With r2SCAN+rVV10, we obtain for GaMe3 adsorbed on bare monoclinic ZrO2(-111) (coverage 0.75 per nm², intact) a length of the shortest adsorbate-to-surface C-Zr bond of 2.90 Å, a length of the shortest adsorbate-to-surface Ga-O bond of 2.01 Å and a largest change in Ga–C bond distance upon adsorption of 0.045 Å.